Simulation summary

With r2SCAN meta-GGA, we obtain for GaB4As3PSb (space group P1, No. 1) (-2.4% axial strain in the [100] direction) a strain energy per atom of 5.600 meV/atom and a uniaxial stress (tension positive) of -4.731 GPa.
With DFT (PBEsol), we obtain for CdZn4Se2Te3 (space group R3m, No. 160) (+1% axial strain in the [1-100] direction) a strain energy per atom of 0.500 meV/atom and a uniaxial stress (tension positive) of 0.600 GPa.